Compound	Space group	Functional	Bulk modulus K [GPa]
BaMn2SnO6	P4/mmm, #123	PET-OMat-S (machine-learned potential)	141
SrCdF4	P4/mmm, #123	PET-MAD-S 1.6 (machine-learned potential)	90